SnSi2O6 (space group C2, no. 5), gallium substituting for tin, 1 in 4 / PBE+D3 / total spin magnetic moment of the cell 1 μ_B / largest on-site spin moment 0.182 μ_B
TlInP2 (space group Cm, no. 8), germanium substituting for phosphorus (next to 1 In and 3 Tl), under -2% of biaxial strain in the (11-20) plane ({110} on the underlying cubic axes), 5.56% Ge / PBE (remark: doubtful: the moment doesn't fit the electron count, so bands are partly filled on this k-mesh) / total spin magnetic moment of the cell 0.555 μ_B / largest on-site spin moment 0.058 μ_B
SrTiO3 (space group R3m), Fe substituting for Ti, 1 in 7 / PBE (remark: doubtful) / total spin magnetic moment of the cell 4 μ_B / largest on-site spin moment 2.936 μ_B
ordered MgTe0.25Se0.75 (space group P-43m, no. 215), chlorine substituting for selenium, 1 in 12 / PBEsol (remark: doubtful: the moment doesn't fit the electron count, so bands are partly filled on this k-mesh) / total spin magnetic moment of the cell 0.748 μ_B / largest on-site spin moment 0.016 μ_B
Zr3GeO8 (space group I-42m, no. 121), vanadium substituting for zirconium (4-fold site), 8.33% V / PBEsol / total spin magnetic moment of the cell 1 μ_B / largest on-site spin moment 0.913 μ_B
Si5GeN8 (space group Pm), C substituting for N (site 5 of 8), 1 in 16 / r2SCAN / total spin magnetic moment of the cell 0.999 μ_B / largest on-site spin moment 0.386 μ_B
Ba2ZrSnO6 (space group P4/mmm, no. 123), nitrogen substituting for oxygen (next to 2 Sn), 8.33% N / LDA / total spin magnetic moment of the cell 1 μ_B / largest on-site spin moment 0.598 μ_B
MgGeN2 (space group P3m1), neutral N vacancy (next to 1 Ge), 36-atom cell / PBEsol (remark: doubtful) / total spin magnetic moment of the cell 0.103 μ_B / largest on-site spin moment 0.003 μ_B